First-principles data

compound & symmetry & theory & valence-band hole effective mass within the ab plane [m_0] & m*h,∥c [m_0] \\
\hline
Rb2Ti(IO3)6 & R-3 & r2SCAN meta-GGA & 7.2 & 4.0 \\